Hf2NSe [P63/mmc, hexagonal]
functional: DFT (r2SCAN)
e-ph resistivity at room temperature (I ∥ ab): 33.61 micro-ohm cm
phonon contribution to the c-axis resistivity at room temperature: 57.78 micro-ohm cm
total EPC strength λ: 0.856
electron mean free path at room temperature: 3.377 nm

ZrTa [P4/nmm, tetragonal], at the lattice parameters of ZrMo
functional: DFT-PBEsol
e-ph resistivity at room temperature (I ∥ ab): 24.91 micro-ohm cm
phonon contribution to the c-axis resistivity at room temperature: 42.00 micro-ohm cm
total EPC strength λ: 1.106
electron mean free path at room temperature: 2.246 nm

Zr4GeC2P [P-6m2, hexagonal]
functional: DFT (r2SCAN)
e-ph resistivity at room temperature (I ∥ ab): 25.36 micro-ohm cm
phonon contribution to the c-axis resistivity at room temperature: 134.5 micro-ohm cm
total EPC strength λ: 0.329
electron mean free path at room temperature: 6.514 nm

Ru5Ge2Si3 [P4/mmm, tetragonal]
functional: DFT (r2SCAN)
e-ph resistivity at room temperature (I ∥ ab): 5.137 micro-ohm cm
phonon contribution to the c-axis resistivity at room temperature: 6.319 micro-ohm cm
total EPC strength λ: 0.184
electron mean free path at room temperature: 32.63 nm

LaCuGa6 [P4/mmm], on the lattice of LaAgGa6
functional: DFT-PBEsol
e-ph resistivity at room temperature (I ∥ ab): 16.92 micro-ohm cm
phonon contribution to the c-axis resistivity at room temperature: 31.03 micro-ohm cm
total EPC strength λ: 0.364
electron mean free path at room temperature: 10.77 nm

C15 ZrCo2 [Fd-3m], -1.6% uniaxial strain along [001]
functional: DFT-PBEsol
e-ph resistivity at room temperature (I ∥ ab): 41.91 micro-ohm cm
phonon contribution to the c-axis resistivity at room temperature: 42.83 micro-ohm cm
total EPC strength λ: 0.515
electron mean free path at room temperature: 2.218 nm

ScNi2Si2 [I4/mmm, tetragonal]
functional: DFT-PBEsol
e-ph resistivity at room temperature (I ∥ ab): 19.82 micro-ohm cm
phonon contribution to the c-axis resistivity at room temperature: 10.65 micro-ohm cm
total EPC strength λ: 0.332
electron mean free path at room temperature: 6.627 nm

LaTi2Si4 [I4/mmm, tetragonal], at the lattice parameters of LaTi2Ga4
functional: DFT-PBEsol
e-ph resistivity at room temperature (I ∥ ab): 73.03 micro-ohm cm
phonon contribution to the c-axis resistivity at room temperature: 53.75 micro-ohm cm
total EPC strength λ: 0.772
electron mean free path at room temperature: 3.258 nm